| compound | space group | system | functional | remark | result | measured |
|---|---|---|---|---|---|---|
| corundum-type In₂O₃ | - | (0001)-oriented surface, 7.4 Å thick | GGA-PBE | - | electron affinity (EA) 5.08 eV | In2O3 (Ia-3): electron affinity = 4.5 eV |
| Ge₃Si₃N₈ | R3, No. 146 | neutral native silicon interstitial, pure-element reservoirs, 28-atom supercell | PET-OMat-S+D3(BJ) (machine-learned potential) | - | ΔE_f 6.64 eV | - |
| alpha-quartz SiO₂ | P3₂21, No. 154 | (0001)-oriented surface, 5.5 Å thick | GGA-PBE | - | IP 8.23 eV | SiO2 (amorphous): ionisation energy = 9.4 eV |
| InGaSeTe | R3m, No. 160 | 2D sheet, 3-layer | HSE | - | computed bandgap 0.77 eV | - |
| rocksalt GaAs | Fm-3m, No. 225 | - | GFN1-xTB (tight binding) | - | Voigt–Reuss–Hill shear modulus 25.48 GPa; E_Hill 68.13 GPa; elastic stiffness constant C11 130.2 GPa; elastic stiffness constant C12 39.41 GPa; elastic stiffness constant C44 16.95 GPa; Hill-averaged Poisson ratio 0.337 | GaAs (F-43m): shear modulus = 47 GPa (polycrystal, 298 K), Young's modulus = 117 GPa; GaAs (sphalerite, F-43m): Poisson's ratio = 0.29 |
| RbBH₄ | - | (001) slab, ca. 10 Å thick, in the ordered crystal's own setting, outermost H sites occupied by F | r²SCAN | - | IP 6.58 eV | - |
| CsI | Fm-3m | (001) surface, 11.4 Å film | GGA-PBE | - | IP 5.42 eV | CsI (Pm-3m): ionisation energy = 6.4 eV (photoemission threshold) |
| α-quartz BeF2 | P3121 | - | GGA-PBEsol | - | computed minimum direct band gap 8.493 eV | - |
| ScGaAl₂O₆ | R3, No. 146 | neutral aluminum vacancy (site 1 of 2), 40-atom supercell | DFT-LDA | - | computed maximum bandgap in the neighbourhood of the Fermi energy 4.371 eV; computed gap between the highest occupied and lowest unoccupied levels 0.000 eV | - |
| 2H-SiGe | - | (11-20)-oriented surface, slab thickness 7.9 Å, H-passivated | r²SCAN | - | computed minimum direct band gap 2.356 eV | - |
| Nb4RuAlC2 | P-3m1 | B substituting for C (site 1 of 3), 25% B | rSCAN | doubtful: the average over energy may be far from the value at the Fermi level itself, and can even change the other way | density of states within about 0.4 eV of the Fermi energy 0.467 states/eV per atom | - |
| Si₄GeC₃ | P-43m, No. 215 | - | SCAN | - | average volume per atom 12.6 A^3/atom | - |
| CoRhAl₂ | P4/mmm, No. 123 | (110)-oriented surface, 4.2 Å thick | optB88-vdW | - | E_vac − E_F 4.63 eV | - |
| Pb3C2Ge | P3m1 | (11-20) surface, 6.0 Å film | GGA-PBE | - | E_vac − E_F 3.63 eV | - |
| Sr₇Mg | P-6m2, No. 187 | - | GGA-PBE | - | computed bandgap 0.00 eV | - |
| SnGeO₄ | - | 2D sheet | GGA-PBE | - | IP 8.35 eV | - |